Calculated properties

- a free-standing (-111) film of 6 cation layers cut from monoclinic (P21/c) HfO2, with 2 H2O taken up on each face, doped with 2 Al for Hf and 1 O vacancy per 44 Å² cell, dopants in the outermost cation layer: r2SCAN+rVV10 (remark: not checked against measurements; includes a lasting rearrangement of the host) layer-resolved mean bond-vector change on doping, cation layer 1 from the dopant side 0.67 Å, layer-resolved mean bond-vector change on doping, cation layer 2 from the dopant side 0.09 Å, layer-resolved mean bond-vector change on doping, cation layer 3 from the dopant side 0.02 Å, layer-resolved mean bond-vector change on doping, cation layer 4 from the dopant side 0.01 Å, layer-resolved mean bond-vector change on doping, cation layer 5 from the dopant side 0.00 Å, layer-resolved mean bond-vector change on doping, cation layer 6 from the dopant side 0.00 Å
- freestanding ZrO$_{2}$ membrane with (001) faces and 6 cation layers, derived from the polar oIII polymorph (Pca2_1), polar axis c, 1×2 cell, with 2 × (OH⁻ added on the positive face and H⁺ added on the negative face), doped with 1 N for O and 1 F for O per 53 Å² cell, dopants in the middle layers: r2SCAN+rVV10 (remark: not checked against measurements) mean change on doping in the bond vectors of cation layer 1, counted from the polarization's positive face 0.04 Å, mean change on doping in the bond vectors of cation layer 2, counted from the polarization's positive face 0.07 Å, mean change on doping in the bond vectors of cation layer 3, counted from the polarization's positive face 0.12 Å, mean change on doping in the bond vectors of cation layer 4, counted from the polarization's positive face 0.05 Å, mean change on doping in the bond vectors of cation layer 5, counted from the polarization's positive face 0.02 Å, mean change on doping in the bond vectors of cation layer 6, counted from the polarization's positive face 0.01 Å